## BiSc3S6 [P2_1/m, no. 11], temperature: 900, bands: hse06, doping: 19
Boltzmann transport at a constant relaxation time (r2SCAN's bands fitted to HSE06's, with spin-orbit coupling) results
n-type Seebeck coefficient S (10¹⁹ cm⁻³, 900 K, CRTA): -477 μV/K
electron conductivity effective mass at 900 K and a carrier concentration of 10¹⁹ cm⁻³: 3.25 m₀
Fermi surface complexity factor at an electron concentration of 10¹⁹ cm⁻³ and 900 K: 0.3
(S²σ)_max for electron doping (CRTA, τ = 10 fs, T = 900 K): 8.0 μW/(cm K²)
n-type PF_max (best axis, 900 K, τ = 10 fs): 19.6 μW/(cm K²)
n-type PF_best/PF_worst at 900 K and the optimal doping for the best axis: 10.9